At the r2SCAN meta-GGA level, ZrMnGa2 (P4/mmm, #123) shows a L* of 77, a CIELAB a* of -2, a b* (CIELAB color) of 3 and a CIELAB chroma C* of 3.

According to r2SCAN+rVV10, K3LiHf2Te6 (C2/m) has a Hf NQCC (absolute value) of 115 MHz and a highest nuclear quadrupole resonance frequency of hafnium of 24.5 MHz.

According to r2SCAN meta-GGA, Y3P2S (P-3m1, #164) has a mean Bader effective charge Q_B of Y of 1.83 e, a mean Bader effective charge Q_B of P of -1.96 e and a mean Bader effective charge Q_B of S of -1.56 e.

At the r2SCAN meta-GGA level, WRhIr (P2_1/m, #11) shows an electronic density of states at the Fermi level N(E_F) of 0.60 per eV per atom.